DFT results

| crystal | symmetry | system | theory | remark | E_surf [J m⁻²] |
|---|---|---|---|---|---|
| Pb2OF2 | No. 137 | (1 0 0) surface, 16.3 Å film | r2SCAN+rVV10 | - | 0.50 |
| InZnRhZr | No. 216 | (1 1 0) surface, 4.6 Å film | HSE06 | doubtful: it includes the strain energy of another functional's geometry | 1.40 |
| NiAuIn2 | P-3m1 | (10-10) surface, 14.4 Å film | PET-OMat-S (machine-learned potential) | - | 0.61 |
| Pt5Cu | P4/mmm | (110) surface, 7.8 Å film | PET-OMat-S (machine-learned potential) | - | 1.86 |
| GaZn2AgO4 | No. 121 | (1 0 0) surface, 7.2 Å film | SevenNet-0 (machine-learned potential) | - | 1.03 |
| MoTa4 | No. 166 | (10-11) surface, 11.5 Å film | r2SCAN+rVV10 | doubtful: it includes the strain energy of another functional's geometry | 3.33 |
| CoFe2Mn2 | No. 69 | (0 1 0) surface, 5.9 Å film | HSE06 | doubtful: it includes the strain energy of another functional's geometry | 1.82 |
| Li2PtO3 | C2/m | (010) surface, 9.0 Å film | SevenNet-0+D3(BJ) (machine-learned potential) | - | 2.25 |
| Ni2PdCo3 | No. 187 | (11-20) surface, 7.6 Å film | PET-OMat-S (machine-learned potential) | - | 2.06 |
| GaPdO2 | No. 166 | (11-20) surface, 13.2 Å film | r²SCAN | - | 1.40 |
| Ti5Pd | Cmmm | (100) surface, 8.7 Å film | PET-OMAD-S (machine-learned potential) | - | 1.80 |
| pyrite-type SiN2 | - | (1 1 0) surface, 9.4 Å film | r²SCAN | - | 4.70 |
| InAg3Au | No. 160 | (11-20) surface, 7.4 Å film | r²SCAN | - | 0.76 |
| PdSr2O4 | No. 55 | (0 1 0) surface, 14.6 Å film | r²SCAN | - | 1.60 |
| RuMo2V3 | No. 123 | (1 1 0) surface, 4.3 Å film | r2SCAN+SOC | - | 2.91 |
| Al4Ni2Co | No. 12 | (1 0 0) surface, 4.4 Å film | PBEsol | - | 1.64 |
| Mo2WTa2 | No. 42 | (0 1 0) surface, 4.6 Å film | EAM (force field) | - | 2.20 |
| Mo2WTa | No. 123 | (1 1 0) surface, 4.5 Å film | PBEsol | - | 3.18 |
| Bi2CdBa2 | No. 36 | (1 0 0) surface, 5.0 Å film | r²SCAN | - | 0.54 |
| CaGa2Al | Pnma | (001) surface, 16.7 Å film | r²SCAN | - | 0.92 |
| Cd5Se4Te | No. 82 | (1 0 0) surface, 19.5 Å film | PBEsol | - | 0.60 |
| SnCa2Te3 | No. 164 | (11-20) surface, 8.9 Å film | PET-OMAD-S (machine-learned potential) | - | 0.48 |
| Rb2TcBr2I4 | C2/m | (110) surface, 12.3 Å film | HSE06 | doubtful: it includes the strain energy of another functional's geometry | 0.04 |
| CdPd | No. 123 | (1 1 0) surface, 4.2 Å film | mBEEF | doubtful: it includes the strain energy of another functional's geometry | 0.93 |